Calculated properties

GaAlP2 (Pmc21), (010) surface, 13.3 Å film by r2SCAN => ionization potential (IP) 5.64 eV
AgBP2S6 (C2), sheet, 3 layers by HSE06@PBE => ionization potential (IP) 6.41 eV
rutile GeO2 (No. 136), (110) surface, 6.3 Å thick film by revPBE+D3(BJ) => ionization potential (IP) 7.93 eV
GeSi5 (No. 44), (100) surface, d_slab = 7.8 Å, hydrogen termination by LDA => ionization potential (IP) 4.81 eV
gallium vanadium carbide (GaVC2) (No. 186), (11-20) surface, 6.6 Å thick film by WC => ionization potential (IP) 4.38 eV
Zn2Mg2S3Se (No. 156), (11-20) surface, 9.8 Å thick film by PBEsol => ionization potential (IP) 5.95 eV
InSbTe3 (R3m), sheet, 1 layer by LDA (remark: doubtful) => ionization potential (IP) 5.37 eV
aluminum sulfide (Al2S3) (No. 167), (10-10) surface, 3.5 Å thick film by HSE06 => ionization potential (IP) 7.03 eV
calcium cadmium fluoride (CaCdF4) (No. 12), (100) surface, 18.7 Å thick film by PBEsol+D3 => ionization potential (IP) 7.86 eV
BAs (P63/mmc), sheet, 1 layer by r²SCAN+rVV10 => ionization potential (IP) 5.09 eV
lithium beryllium arsenide (LiBeAs) (No. 129), (100) surface, 9.4 Å thick film by SCAN => ionization potential (IP) 4.43 eV
ordered PbSe0.5Te0.5 (No. 166), (11-20) surface, 4.4 Å thick film by PBE => ionization potential (IP) 4.60 eV
SnSi2Ge3 (Imm2), (010) surface, 18.0 Å film, hydrogen-capped by HSE06@PBE => ionization potential (IP) 4.43 eV
holmium nitride (HoN) (No. 225), (001) surface, 4.8 Å thick film by PBEsol => ionization potential (IP) 2.55 eV
Sn3GeSi2 (No. 44), (010) surface, d_slab = 6.5 Å, hydrogen termination by PBE => ionization potential (IP) 4.34 eV
ordered InTe0.5Se0.5 (No. 156), freestanding sheet, thickness of 2 layers by rev-vdW-DF2 => ionization potential (IP) 5.38 eV
orthorhombic perovskite AlScO3, (001) surface, 7.5 Å thick film by PBE => ionization potential (IP) 6.46 eV
lithium yttrium sulfide (LiYS2) (No. 166), (11-20) surface, 3.9 Å thick film by HSE06@PBE => ionization potential (IP) 6.34 eV
scandium silver sulfide (ScAgS2) (No. 160), (11-20) surface, 7.4 Å thick film by PBE => ionization potential (IP) 5.69 eV
ruthenium arsenide (RuAs4) (No. 14), (010) surface, 10.2 Å thick film by r²SCAN+rVV10 => ionization potential (IP) 4.98 eV
cadmium sulfide (CdS), (110) thin film, about 15 Å thick, with tellurium in place of the outermost sulfur by PBE => ionization potential (IP) 5.00 eV
hexagonal InN, (10-10) surface, 15.5 Å thick film by HSE06 => ionization potential (IP) 5.63 eV
indium gallium aluminum arsenide (InGaAlAs3) (No. 156), (11-20) surface, 8.2 Å thick film by PBE => ionization potential (IP) 5.06 eV
TiSTe, neutral Te-on-Ti antisite in a sheet, under +3% of biaxial strain in its plane, 36-atom cell by r²SCAN+D3(BJ)-ATM (remark: doubtful) => ionization potential (IP) 5.00 eV
C, substitutional phosphorus impurity in a sheet, 1 in every 32 substituted by PBE => ionization potential (IP) 4.40 eV
CsRbSe (P4/nmm), (100) surface, 8.6 Å film by PW91 => ionization potential (IP) 2.73 eV
ordered Sn0.25Si0.75 (No. 156), (11-20) surface, d_slab = 10.0 Å, hydrogen termination by LAK => ionization potential (IP) 4.75 eV
PbCdTe2 (P63mc), sheet, 1 layer by HSE06 (remark: doubtful) => ionization potential (IP) 3.09 eV
ordered Mg0.5Zn0.5O (No. 156), (11-20) surface, 8.2 Å thick film by PBE+D3(BJ) => ionization potential (IP) 5.73 eV
Na3AsSe4 (No. 114), (100) surface, 14.8 Å thick film by PBE => ionization potential (IP) 5.53 eV
platinum sulfide (PtS2) (No. 164), freestanding sheet, thickness of 2 layers by PBEsol => ionization potential (IP) 5.35 eV
lead tin selenide (Pb4SnSe5) (No. 139), (100) surface, 4.3 Å thick film by PBEsol => ionization potential (IP) 4.67 eV